First-principles data

| Compound | Symmetry | System | Functional | Remark | Result |
|---|---|---|---|---|---|
| (0001) surface of GaN, three quarters of its topmost gallium atoms capped by NH2 and the remainder by NH3, after exchanging 1.0 NH2 per square nanometer for fluorine | - | reaction NH2(surface) + 1/2 F2(g) → F(surface) + 1/2 N2(g) + H2(g), 1.05 nm² cell | RPBE//r²SCAN+rVV10 | not checked against measurements; the polar slab has an unscreened field | mean reaction energy (from zero up to this coverage) -3.43 eV |
| InGaZnO4 (amorphous, quench rate = 270 K/ps) | - | 24 In atoms, defect-free, quenched sample 3 | HSE06 on r²SCAN geometries | such values missed their lab check, which had only other elements; a learned potential made the glass | mean size of the quadrupole coupling C_Q of ¹¹⁵In (over all) 234 MHz; mean size of the quadrupole coupling C_Q of ¹¹⁵In (over the 12 bonded to 5 O) 262 MHz; mean size of the quadrupole coupling C_Q of ¹¹⁵In (over the 12 bonded to 6 O) 206 MHz |
| In-doped SiGe (F-43m, 6.25% of Si sites substituted, 1.5×10²¹ cm⁻³) | - | ordered alloy, periodic array of neutral dopants, at the undoped r2SCAN lattice | DFT-r2SCAN | the same calculation in HSE06 missed its lab check | change from spin-orbit coupling in the optical effective mass (undoped host with as many holes in rigid bands) 5 % |
| In(C4H13N3)(H2O)3³⁺ (aq) | - | distorted octahedral, singlet, ligand bound by 3 amine N; ligand, in any protonation state: diethylenetriamine | ωB97M-V/SMD//B3LYP-D4 with no outer waters | - | intrinsic atomic orbital charge on In 1.59 e; intrinsic atomic orbital charge on the diethylenetriamine ligand 0.84 e; mean intrinsic atomic orbital charge per water ligand 0.19 e; intrinsic atomic orbital charge on the most positive H 0.447 e |
| orthorhombic Ni5Al3 | No. 65 | vacancy on the Al sublattice, the 4j Al site, with the a axis shorter than b | PBEsol + defect scattering theory | not checked against measurements | residual resistivity in the dilute limit (averaged over directions) 11.6 μΩ cm per at.% |
| Si30C10O55H30 supercell representing OSG (SiCOH) with 1 terminal methyl per 3 Si | - | reaction Si-CH3 + HF → Si-F + CH4 of one molecule with one Si-CH3 bond, at one 1.83 Å bond picked as typical, with the attacked Si bonded to 3 O and 1 C, and the leaving C to 3 H and 1 Si at angles of 110°, 111° and 112° to the bond, with the molecule beside it, before it reacts | r²SCAN+rVV10 | the glass is a bond-switching model | Bader charge of the attacked Si 3.15 e; Bader charge of the leaving C -0.76 e; Bader charge of the molecule's F -0.79 e; Bader charge of the transferred H 0.75 e |
| amorphous Ga2O3 (a-Ga2O3) | - | O atom (bonded to 3 Ga; 3.46 Å from the defect) at an O vacancy (charge 0; the missing O was bonded to 3 Ga; nearest metals Ga at 1.3 Å, Ga at 1.8 Å, Ga at 1.9 Å, Ga at 3.2 Å and Ga at 3.4 Å) | HSE06 on r²SCAN geometries | such values missed their lab check; a learned potential made the glass; includes a lasting rearrangement of the glass | quadrupole coupling C_Q of ¹⁷O 6.34 MHz |
| Si(100)-(2×1) with coadsorbed NH2 and H (one pair per dimer, all NH2 along one edge of the dimer row) | - | band of the scissor of NH2 bonded to Si (4 modes per cell) at the reacting site before the step N-H* + HfCl4 → N-HfCl3* + HCl, 1.2 nm² cell | DFT-PBEsol | - | harmonic wavenumber (intensity-weighted mean) 1501 cm-1 |
| Y,Sc-codoped polar orthorhombic (Pca2_1) ZrO2 with Y on 3.12% and Sc on 3.12% of the cation sites and compensating vacancies on 1.56% of the O sites | - | stress-free, one quasi-random Zr30YScO63 cell, uniform polarization reversal through the tetragonal structure | DFT (LDA) | the same calculation in r2SCAN+rVV10 missed its lab check; real films switch at far lower fields | intrinsic coercive field from the path's steepest slope (forward) 8.9 MV/cm; intrinsic coercive field from the path's steepest slope (backward) 8.5 MV/cm |
| wurtzite AlN with Mg on 16.7% of the cation sites and Hf on 16.7% of the cation sites | - | (0001) film at +3% biaxial strain, one quasi-random Al32Mg8Hf8N48 cell | DFT-r2SCAN | not checked against measurements | longitudinal sound speed along c at open circuit 7.27 km/s |
| bare Ru(0001) | - | reaction HfCl4 → HfCl3* + Cl* at a full inhibitor layer of trimethylamine (bound by NMe3 → C3H8N* + ½ H2; 3.2 per nm²), 1.57 nm² cell | rev-vdW-DF2//r²SCAN+rVV10 | not checked against measurements; the inhibitors move aside, over an unknown barrier; the top may be a constrained point on the way into the layer | transition-state energy (relative to the separated reactants) -0.21 eV; shift of the transition-state energy by the inhibitor (inhibited less uninhibited surface, each at its best site) 2.11 eV |
| low-density non-crystalline SiO2 | - | one Cl2 molecule, at one cell's lowest site, centred 3.26 Å from the nearest atom of the undisturbed glass, closest contact Cl to O 2.95 Å | r²SCAN on r²SCAN+rVV10 geometries | not checked against measurements; the glass is a bond-switching model | solution energy (from the free gas, negative if bound) -0.16 eV |
| scission of surface-bound CCO into surface-bound CO and a carbon adatom on Pt(111) | - | - | harmonic transition-state theory on RPBE//rev-vdW-DF2 | - | log10 of the forward rate constant in s⁻¹ (200 °C) 3.4; log10 of the forward rate constant in s⁻¹ (300 °C) 5.1; log10 of the forward rate constant in s⁻¹ (400 °C) 6.2; log10 of the backward rate constant in s⁻¹ (300 °C, per site at unit coverages) 1.1 |
| orthorhombic Ba3Hg10In | No. 71 | r2SCAN structure, axes a < b < c | LAK + Boltzmann transport with a constant mean free path | the same calculation in r2SCAN missed its lab check | apparent carrier density from the size of the mean Hall coefficient at 295 K 2.85 ×10²² cm⁻³; Hall mobility at 295 K per nm of mean free path 0.756 cm²/(V s) |
| amorphous InGaZnO_x (In/Ga/Zn molar ratio 1/1/2) | - | In atom (bonded to 6 O; 3.88 Å from the defect) at interstitial H (charge -1; as H on metal; nearest metals Zn at 1.7 Å, Zn at 1.7 Å, Zn at 2.7 Å, In at 2.9 Å and Zn at 3.0 Å) | DFT-r2SCAN | such values missed their lab check, which had only other elements; a learned potential made the glass; usually not the lowest form at this charge | quadrupole coupling C_Q of ¹¹⁵In 231 MHz; field-gradient asymmetry η 0.53 |
| a-GaZnO (Ga:Zn = 2:1) | - | Ga atom (bonded to 5 O; 3.54 Å from the defect) at an O vacancy (charge +2; the missing O was bonded to 1 Ga and 2 Zn; nearest metals Ga at 1.9 Å, Zn at 2.9 Å, Ga at 2.9 Å, Zn at 3.0 Å and Zn at 3.1 Å) | DFT-r2SCAN | such values missed their lab check; a learned potential made the glass | quadrupole coupling C_Q of ⁷¹Ga 11.3 MHz; field-gradient asymmetry η 0.81 |
| tetragonal Al3Ti | No. 139 | vacancy on the Ti sublattice, D022 structure | r²SCAN + dilute-defect thermodynamics with r²SCAN vibrations | this method missed its lab check on diffusion in compounds; uses lower magnetic states in which it wasn't relaxed | log10 of the equilibrium concentration per lattice site at 400 °C (stoichiometric crystal) -10.9; log10 of the equilibrium concentration per lattice site at 400 °C (0.2 at.% excess Al) -5.6; log10 of the equilibrium concentration per lattice site at 400 °C (0.2 at.% excess Ti) -16.2 |
| Ni segregant at the Σ11 (113)[1-10] STGB in fcc Cu | - | one solute atom per 0.85 nm² | DFT-PBEsol | the same calculation in r2SCAN missed its lab check | segregation energy from a substitutional site in bulk Cu (negative if bound) (most stable site) 0.02 eV |
| the gas-phase dissociative ionization e⁻ + InCl3(NH3) → InCl2(NH3)⁺ + Cl + 2 e⁻ | - | - | B2GP-PLYP-D3(BJ)//ωB97X-D3(BJ) | not checked against measurements | thermochemical threshold energy at 0 K 10.95 eV |
| 2H-MoSe2 | - | substitutional Zr on the Mo site | DD-RSH-CAM | - | zero phonon line (electron capture at charge -1) 0.70 eV; relaxation energy (electron capture at charge -1) 0.02 eV; emission peak if radiative (electron capture at charge -1) 0.69 eV; emission width at 300 K (electron capture at charge -1) 0.07 eV |
| Al self-diffusion along the Σ11 (113)[1-10] symmetric tilt grain boundary in fcc Al | - | - | RPBE | the same calculation in r2SCAN missed its lab check; may depend on the cell's width | activation energy in the easiest direction minus the bulk's -0.47 eV |
| polar orthorhombic (Pca21) HfO2 with La on 6.25% of the cation sites and Ta on 6.25% of the cation sites | - | stress-free, one quasi-random Hf28La2Ta2O64 cell, single domain, axis 1 the long one and 3 along the polarization as counted from fluorite | DFT-HSE06 | not checked against measurements | elastic constant C44 93 GPa; elastic constant C55 81 GPa; elastic constant C66 123 GPa |
| SiHBr/Mo(110) | - | - | RPBE//rev-vdW-DF2 | the same calculation in rev-vdW-DF2 missed its lab check; some starts fell apart, so it may be short-lived | formation energy (against SiH4(g), HBr(g) and H2(g)) -2.20 eV |
| HBr-mediated Ga–N bond scission in the GaN model cluster GaCl2(H2O)-NH2 in water | - | 3 further explicit waters, etchant at 1 mol/L, its parts already together, a path on which the metal first binds the new group | PBE0-D3(BJ)/SMD//B3LYP-D4 | this method missed its lab check; includes the metal's uptake of water; the metal may hold too few waters | Gibbs energy of the reactant complex relative to the separated reactants (25 °C) -9.9 kJ/mol; Gibbs energy of the first transition state relative to the separated reactants (Ga-Br forms, 25 °C) 21.3 kJ/mol; Gibbs energy of the intermediate relative to the separated reactants (with the bond whole and a new group other than water on the metal, 25 °C) -9.7 kJ/mol; Gibbs energy of the second transition state relative to the separated reactants (Ga-N breaks and H transfer, 25 °C) 42.8 kJ/mol; Gibbs energy of the product complex relative to the separated reactants (25 °C) -25.3 kJ/mol |